crystal & space group & system & method & remark & E$_{surf}$ [J m-2] \\
\hline
RhZnSb(110) surface & F-43m & 12.8 Å film & HSE06 & doubtful: it includes the strain energy of another functional's geometry & 0.99 \\
Ag$_4$In(10-11) surface & R-3m & 7.7 Å film & r²SCAN & - & 0.69 \\